{"compound": "anti-CdI2-type ditantalum carbide", "system": "[112̄0], [11̄00] shear strain component = +3.6%", "method": "MACE-MPA-0 (machine-learned potential)", "lowest optical phonon at the zone centre (negative if imaginary) [cm⁻¹]": 110.3}
{"compound": "Co₄NiNb", "space_group": "F4̄3m", "system": "lattice fixed to that of NbRhCo₄", "method": "DFT (r2SCAN)", "density of states within about 0.2 eV of the Fermi level [states/eV per atom]": 1.118, "spin polarisation near the Fermi level [%]": -58.39, "largest spin moment on one atom [μB]": 1.836}